First-principles data

With r2SCAN meta-GGA, we obtain for Fe2Ni3Ge [P-3m1] (remark: doubtful: the cells may differ in a second way, such as a distortion that only some of them made, so their differences needn't come from the stated change) a N(E) within ~0.4 eV of EF of 0.623 states/eV per atom, a degree of spin polarisation around EF of -42.02 % and a maximum spin magnetic moment on a single atom of 3.019 Bohr magnetons.
Calculations on C10H8Cl2AgI2N2 [P-1] (-2.4% (001) biaxial strain) with HSE06+D3(BJ) yield a N(E) within ~0.4 eV of EF of 0.099 states/eV per atom, a ΔE vs. the undeformed cell of 1.299 meV atom⁻¹ and a mean in-plane normal stress in the tension-positive convention of -0.702 GPa.
Calculations on InSb4S7 [P-3m1] with optPBE-vdW yield a N(E) within ~0.4 eV of EF of 0.241 states/eV per atom.
With DFT-LDA, we obtain for Zr2W3TiC6 [P4mm] a N(E) within ~0.4 eV of EF of 0.384 states/eV per atom.
Calculations on Nb3Mn5Co3Zn [P3m1] ([0001] axis strained uniaxially by +1.5%) with BLYP yield a N(E) within ~0.4 eV of EF of 1.160 states/eV per atom, a degree of spin polarisation around EF of -4.98 % and a maximum spin magnetic moment on a single atom of 0.888 Bohr magnetons.
Calculations on TaTi5O12 [C2/m] with r2SCAN meta-GGA yield a N(E) within ~0.4 eV of EF of 0.478 states/eV per atom.
Calculations on V4Pd5Pt3 [C2] (+3% (001) biaxial strain) with r2SCAN meta-GGA yield a N(E) within ~0.4 eV of EF of 0.794 states/eV per atom and a mean in-plane normal stress in the tension-positive convention of 6.559 GPa.
With r2SCAN meta-GGA, we obtain for Mg3Cu2Cd2P4 [P-3m1] (using the Mg3Cu2Zn2P4 cell parameters) a N(E) within ~0.4 eV of EF of 0.064 states/eV per atom.
Calculations on Nb3Co8Pt [P3m1] with r2SCAN meta-GGA yield a N(E) within ~0.4 eV of EF of 1.099 states/eV per atom, a degree of spin polarisation around EF of -30.29 % and a maximum spin magnetic moment on a single atom of 1.758 Bohr magnetons.
With GGA-PBEsol, we obtain for Mn3Fe2IrSi6 [C2/m] a N(E) within ~0.4 eV of EF of 0.617 states/eV per atom, a polycrystalline shear modulus in the Voigt-Reuss-Hill approximation of 104.7 GPa, a VRH-averaged elastic modulus E of 275.9 GPa, a transverse wave speed cT in a polycrystalline solid of 3.595 km/s and a θD^el of 540.7 K.
With GGA-PBEsol, we obtain for YRu4Pb6 [I-42m] a N(E) within ~0.4 eV of EF of 0.702 states/eV per atom.
Calculations on Pd8Sn3 [C2/m] ([100] axis strained uniaxially by +3%) with r2SCAN+D3(BJ)-ATM (remark: doubtful: the average over energy may be far from the value at the Fermi level itself, and can even change the other way) yield a N(E) within ~0.4 eV of EF of 0.411 states/eV per atom.
Calculations on SrCd2YTe4 [P2/m] with r2SCAN meta-GGA (remark: doubtful: the average over energy may be far from the value at the Fermi level itself, and can even change the other way) yield a N(E) within ~0.4 eV of EF of 0.364 states/eV per atom.
Calculations on SnSTe [Cm] with r2SCAN meta-GGA yield a N(E) within ~0.4 eV of EF of 0.230 states/eV per atom.
With HSE06 hybrid DFT, we obtain for CoPt7 [Fm-3m] (treated as non-magnetic) a N(E) within ~0.4 eV of EF of 1.308 states/eV per atom.
With DFT-LDA, we obtain for FeIr3 [Pm-3m] a N(E) within ~0.4 eV of EF of 1.114 states/eV per atom and a maximum spin magnetic moment on a single atom of 2.128 Bohr magnetons.
Calculations on VWB4 [Pmma] with r2SCAN meta-GGA yield a N(E) within ~0.4 eV of EF of 0.427 states/eV per atom, a polycrystalline shear modulus in the Voigt-Reuss-Hill approximation of 190.4 GPa, a VRH-averaged elastic modulus E of 475.9 GPa, a νH of 0.250, a polycrystalline longitudinal sound velocity of 7.840 km/s and a transverse wave speed cT in a polycrystalline solid of 4.527 km/s.
Calculations on NbB [Pnma] with HISS yield a N(E) within ~0.4 eV of EF of 0.168 states/eV per atom.
With HSE06 hybrid DFT, we obtain for Sr6FeCoC8 [P-1] a N(E) within ~0.4 eV of EF of 0.204 states/eV per atom, a degree of spin polarisation around EF of 5.48 % and a maximum spin magnetic moment on a single atom of 2.045 Bohr magnetons.
With r2SCAN meta-GGA, we obtain for Ca8Ni3Pt [Pm] a N(E) within ~0.4 eV of EF of 0.707 states/eV per atom.
Calculations on W2Fe3As [P63/mmc] (ferromagnetic alignment) with DFT-LDA yield a N(E) within ~0.4 eV of EF of 1.262 states/eV per atom, a degree of spin polarisation around EF of -30.91 % and a maximum spin magnetic moment on a single atom of 0.928 Bohr magnetons.
Calculations on Ba2IrScO6 [P4/mmm] (P4/mmm chemical order, 67% hetero-pairs) with r2SCAN meta-GGA yield a N(E) within ~0.4 eV of EF of 0.286 states/eV per atom, a maximum spin magnetic moment on a single atom of 1.094 Bohr magnetons and an energy relative to the Fm-3m ordering of 54.88 meV atom⁻¹.
Calculations on Au2GeSe3 [P31m] with r2SCAN meta-GGA yield a N(E) within ~0.4 eV of EF of 0.491 states/eV per atom.
Calculations on TaW3S4Se4 [Imm2] (biaxially strained by -2.4% in the (010) plane, cell otherwise fixed) with HISS yield a N(E) within ~0.4 eV of EF of 0.229 states/eV per atom.